Simulation summary

Q: What does HSE06 ΔSCF on r2SCAN+rVV10 geometries give for an F atom (in C5HCuF6O2; bonded to C; one of 6 alike) of the adsorbed product of the step Si-H* + Cu(hfac)2 → Si-Cu(hfac)* + Hhfac on Si(100)-(2×1), with one H on each dimer atom (coverage 0.85 per nm²) (remark: not checked against measurements; the product may have lower forms)?
A: The F 1s binding energy shift relative to F bonded to H in gas-phase HF is -1.58 eV.

Q: What does PBEsol ΔSCF on r2SCAN+rVV10 geometries give for an F atom (bonded to Ta; one of 2 alike) of intact adsorbed TaF5 on bare (0001) surface of α-Al2O3 (0.73 nm⁻² coverage) (remark: not checked against measurements)?
A: The F 1s core-electron binding-energy shift relative to molecular TaF5 in the gas phase, F bound to Ta, mean over 5 atoms is -3.20 eV.

Q: What does RPBE ΔSCF on r2SCAN+rVV10 geometries give for an F atom (bonded to S; F-S 1.65 Å; one of 2 alike) of intact adsorbed SF4 on Ir(111), with a quarter layer of O in fcc hollows (2×2) (coverage 0.98 per nm²) (remark: not checked against measurements; at best metastable, as a reacted form is lower)?
A: The E_B(F 1s) plus adsorbate-free surface work function, minus E_B of F bonded to S in gaseous SF4 (F–S 1.66 Å) is -2.43 eV.

Task: estimate the r2SCAN ΔSCF on r2SCAN+rVV10 geometries result for an F atom (bonded to Si, and to Ti of the surface) of intact adsorbed SiF2 on clean C54 TiSi2(001) surface (0.64 nm⁻² coverage) (remark: not checked against measurements; the thin slab distorts; the surface is metastable, as it has a lower form; a bond of the surface opens).
Answer: F 1s BE shift (after adding the work function of the surface without adsorbates, reference: F attached to Si in SiF2 vapor) -3.42 eV, F 1s BE shift, initial-state part (adsorbate-free surface WF added, reference: F bonded to Si in gas-phase SiF2) -0.14 eV and F 1s BE shift due to final-state effects, referenced to F bound to Si in SiF2 vapor (WF of the adsorbate-free surface added to the BE) -3.28 eV

Task: estimate the HSE06 ΔSCF on r2SCAN+rVV10 geometries result for an F atom (bonded to N; one of 2 alike) of intact adsorbed NF3 on bare monoclinic HfO2(001) (coverage 0.95 per nm²) (remark: not checked against measurements; the surface is metastable, as it has a lower form; at best metastable, as a reacted form is lower; less sure, as electrons probably drifted into a level that the hole pulls down).
Answer: F 1s binding energy shift relative to F bonded to N in gas-phase NF3 -0.11 eV

Task: estimate the r2SCAN ΔSCF on r2SCAN+rVV10 geometries result for an F atom (in F4Ta; bonded to Ta; one of 3 alike) of reacted TaF5 (split into F4Ta (on Si) and F (on Si)) on clean (010) face of orthorhombic NiSi (Pnma, shortest axis b) (0.89 nm⁻² coverage) (remark: not checked against measurements; the thin slab distorts; the surface is metastable, as it has a lower form; other products may be lower).
Answer: ΔE_B(F 1s) + Φ(adsorbate-free surface), relative to the average over 5 F bonded to Ta in gaseous TaF5 -3.20 eV, initial-state part of the F 1s shift (relative to F bonded to Ta in gaseous TaF5, a mean over 5 such atoms, after adding the adsorbate-free surface's work function) -0.30 eV and final-state (screening) part of the F 1s shift (relative to F bonded to Ta in gaseous TaF5, a mean over 5 such atoms, after adding the adsorbate-free surface's work function) -2.90 eV

Q: What does PBEsol ΔSCF on r2SCAN+rVV10 geometries give for an F atom (bonded to 2 Zr of the surface) of reacted ClF3 (split into ClF (on O and Zr) and 2 × F (on Zr)) on bare monoclinic ZrO2(-111) (coverage 0.75 per nm²) (remark: not checked against measurements; other products may be lower)?
A: The F 1s core-electron binding-energy shift relative to molecular ClF3 in the gas phase, F bound to Cl, mean over 3 atoms is -3.54 eV.

Q: What does PBEsol ΔSCF on r2SCAN geometries give for a F-for-O substitution adjacent to a Mg-for-Al substitution in rhombohedral perovskite lanthanum aluminate (charge 0, atom: F with 1 Al at 1.94 Å, 1 Mg at 2.02 Å and 4 La at 2.59 to 2.91 Å, part of the defect) (remark: such values missed their lab check, which had only other elements)?
A: The F 1s core-level binding energy shift relative to substitutional F on the O site in charge state +1 is -0.17 eV.

Task: estimate the HSE06 ΔSCF on r2SCAN+rVV10 geometries result for an F atom (in F3W; bonded to W, and to Si of the surface) of the adsorbed product of the step WF5* → WF4* + F* (earlier: WF6 dissociates at its bond to F) on bare β-Si3N4(0001) (coverage 0.67 per nm²) (remark: not checked against measurements; the surface is metastable, as it has a lower form; the product may have lower forms).
Answer: F 1s binding energy shift relative to F bonded to W in gas-phase WF6 -1.33 eV